{"formula": "monoclinic HfWMo₂Te₈", "sg": "C2", "xc": "r2SCAN+rVV10", "volume [Å³ per atom]": 27}
{"formula": "monoclinic HfReSn₂S₈", "sg": "C2/m", "xc": "LDA", "volume [Å³ per atom]": 22}
{"formula": "monoclinic yttrium tribromide (YBr₃)", "sg": "C2/m", "xc": "SCAN+rVV10", "volume [Å³ per atom]": 34}
{"formula": "orthorhombic Fe₂Pd₄CuPt", "sg": "Cmmm", "xc": "HSE", "volume [Å³ per atom]": 14}